formula	symmetry	case	method	remark	electronic density of states near the Fermi level (within about 0.4 eV) [states/eV per atom]	spin polarization P close to the Fermi level [%]	total magnetic moment per cell [Bohr magnetons]	maximum atom-resolved spin moment [Bohr magnetons]
rhombohedral Al4RhIr2Ti	R-3m, #166	indium-on-aluminum substitution (In_Al) (8-fold site), site fraction 1/16	DFT (r2SCAN)	not the ground state	0.432	56.63	7.383	1.239